Computed values

2H-YCuO2, Br on the O site, 1 out of 16 by r2SCAN => net spin moment of the cell 1 μB, largest spin moment on one atom 0.173 μB
chalcopyrite CuGaTe2 (space group I-42d), Ru substituting for Ga, 1 in 10 by DSH => net spin moment of the cell 1 μB, largest spin moment on one atom 1.124 μB